First-principles data

V2O5 [P-4m2] by DFT-HSE06 → theoretical band gap 2.29 eV; vs measured: V2O5 (Pmmn): band gap 2.3 eV
BaLaAlTiO₆ [R3, rhombohedral] by DFT-r2SCAN → formation energy -3.47 eV/atom
Ca₅P₃ [P6₃/mcm, hexagonal] by r²SCAN+rVV10 → density 2.49 g/cm³, energy above competing phases -31 meV/atom, cohesive energy 3.99 eV/atom, states at Fermi level 0.05 per eV per atom
TaIn [P4/nmm, tetragonal] by DFT-r2SCAN → net magnetic moment 0.00 μB/atom
In₃Se₄S [Cm, monoclinic] by r²SCAN+rVV10 → theoretical band gap 0.00 eV
Mo₂N₃ [P6₃/mcm, hexagonal] by DFT-r2SCAN → shear modulus 214 GPa, Young's modulus 528 GPa
HfMn [Pm3̄m, cubic], interstitial H atom by DFT-r2SCAN → change of the cell's net moment with one H atom added 4.53 μB, net moment lost on adding one H atom -4.53 μB
SrCa3SnSi [R-3m] by DFT-HSE06 → theoretical least direct gap 0.75 eV, theoretical band gap with spin-orbit coupling 0.73 eV, density 2.80 g/cm³, energy above competing phases 61 meV/atom
CaIn(OH)S₂ [P3̄m1, trigonal] by HSE06+D3 → theoretical least direct gap 2.92 eV, density 3.83 g/cm³
AcCu₃ [Immm, orthorhombic] by r²SCAN+rVV10 → density 9.51 g/cm³, cohesive energy 4.11 eV/atom, states at Fermi level 0.612 per eV per atom
CoNi₂CuGa₆ [P3m1, trigonal], (202̄1) facet, no spin by DFT-r2SCAN → surface energy 1.50 J/m2
LaFeGe₂O₇ [P3₁21, trigonal] by r²SCAN+U → volume 13.8 Å³/atom